{"formula": "amorphous HfO2 with 6.7 OH per nm²", "case": "tetrakis(dimethylamido)molybdenum adsorbed, 1.19 nm² cell", "xc": "transition-state theory on r2SCAN+rVV10", "remark": "not checked against measurements; a structure isn't fully relaxed; one patch of a glass that a learned potential made", "Arrhenius activation energy of molecular desorption (250 °C) [eV]": 1.38, "log10 of the prefactor of molecular desorption in s⁻¹ (250 °C)": 23.4, "log10 of the rate constant of molecular desorption in s⁻¹ (150 °C)": 6.9, "log10 of the rate constant of molecular desorption in s⁻¹ (250 °C)": 10.1, "log10 of the rate constant of molecular desorption in s⁻¹ (350 °C)": 12.2}